Calculations on CHCHCHC* + O* → CCHCHC* + OH* on Ir(100) with harmonic transition-state theory on rev-vdW-DF2 (remark: this method missed its lab check on barriers) yield a log10 of the forward rate constant in site⁻¹ s⁻¹ at 200 °C and unit coverages of 5.4, a log10 of the forward rate constant in site⁻¹ s⁻¹ at 300 °C and unit coverages of 6.7, a log10 of the forward rate constant in site⁻¹ s⁻¹ at 400 °C and unit coverages of 7.6 and a log10 of the backward rate constant in site⁻¹ s⁻¹ at 300 °C and unit coverages of 4.5.
Calculations on the reaction Rh(cyclo[CCH2CH2CHCHCH2CH2CH])(Cp)* → Rh(Cp)* + cyclo[CCH2CH2CHCHCH2CH2CH]* on Rh(100) with harmonic transition-state theory on optB88-vdW//rev-vdW-DF2 (remark: the same calculation in rev-vdW-DF2 missed its lab check on barriers; an adsorbate's ring lies on the surface, and has nearly left its metal; the barrier may be too low, as DFT didn't follow the whole path; the barrier may be far too high, as the path may not begin at the reactant's lowest pose) yield a log10 k_fwd (s⁻¹) at 200 °C of 4.1, a log10 k_fwd (s⁻¹) at 300 °C of 5.8 and a log10 k_fwd (s⁻¹) at 400 °C of 6.9.